Computed values

Calculations on H2O* → OH* + H* on Ru(0001) at a DMPD precoverage of 1.3 nm⁻² (1.59 nm² cell, dmpd: 2,4-dimethylpentadienyl) with harmonic transition-state theory on optB88-vdW//rev-vdW-DF2 (remark: the same calculation in rev-vdW-DF2 missed its lab check on clean surfaces' barriers; any barrier to entering the layer is left out) yield a log10(reaction probability per collision from the gas) at 300 °C, site blocking by the layer ignored of -3.1.
Calculations on the reaction Rh(C2H4)2(Cp)* → Rh(C2H4)(Cp)* + C2H4* on Rh(111) precovered with 5.1 O per nm² (1.57 nm² cell) with harmonic transition-state theory on rev-vdW-DF2 (remark: this method missed its lab check on clean surfaces' barriers; any barrier to entering the layer is left out; only an estimate, as no saddle converged; may be too fast, as any rise to the separated fragments isn't counted) yield a log10(reaction probability per collision from the gas) at 300 °C, site blocking by the layer ignored of -4.0.
Calculations on the reaction Ir(acac)3* → Ir(CH3C(O)CC(CH3)O)(acac)2* + H* on Ir(211) precovered with 5.5 O per nm² (1.82 nm² cell, acac: acetylacetonate) with harmonic transition-state theory on r²SCAN+rVV10//rev-vdW-DF2 (remark: the same calculation in rev-vdW-DF2 missed its lab check on clean surfaces' barriers; the layer rearranges into a higher form than its reference, and a lower one may exist; the search may have missed a lower arrangement of the layer; any barrier to entering the layer is left out; may be too fast, as any rise to the separated fragments isn't counted) yield a log10(reaction probability per collision from the gas) at 300 °C, site blocking by the layer ignored of 0.0.
With harmonic transition-state theory on rev-vdW-DF2, we obtain for the reaction MoI4* → MoI3* + I* on Mo(110) precovered with 10.7 H per nm² (1.12 nm² cell) (remark: this method missed its lab check on clean surfaces' barriers; the barrier may be too high, as the path starts above the reactants' lowest state; any barrier to entering the layer is left out; may be too fast, as any rise to the separated fragments isn't counted) a log10(reaction probability per collision from the gas) at 300 °C, site blocking by the layer ignored of 0.0.